DFT results

[PET-OMAD-S+D3(BJ) (machine-learned potential)] Na2ZnSiSe4 [I-4, no. 82], at 6 GPa: V/N = 20 A^3/atom
[r2SCAN meta-GGA] Mn-Pd-Ag-Au compound Mn2Pd3Ag4Au2 [C2/m, no. 12], antiferromagnetic order between adjacent (001) planes: theoretical Eg = 0.0 eV
[r²SCAN-L] Au-Cu-In-Sn compound AuCu2InSn4 [P-3m1, no. 164] (remark: doubtful: it includes the strain energy of another functional's geometry): formation energy per atom = 0.0 eV per atom
[GFN1-xTB (tight binding)] Ga3AlPAs3 [P3m1, no. 156], (10-10)-plane biaxial strain: +1%: energy relative to the unstrained structure = 1.603 meV atom⁻¹, average in-plane stress (σxx + σyy)/2 (tensile > 0) = 1.124 GPa